An O atom (bonded to 1 In, 1 Ga and 1 Zn at 1.86 to 2.21 Å) in reduced-density amorphous InGaZnO₄ (ρ = 4.75 g cm⁻³) (melt-quench model no. 6, without defects) was studied in r²SCAN (remark: such values missed their lab check; a learned potential made the glass), where its ¹⁷O quadrupolar coupling constant C_Q equals 3.83 MHz and its η (EFG) equals 0.73.